compound; space group; case; functional; out-of-plane strain ε_⊥ for the (0001) orientation [%]
rhombohedral RuCo2Ni2Si10 (ruthenium cobalt nickel silicide); R-3m; -2% biaxial strain in the (0001) plane; GGA-PBEsol; 1.438
rhombohedral ordered Sn0.5Ge0.5; R-3m; +1% biaxial strain in the (0001) plane; r2SCAN meta-GGA; -0.520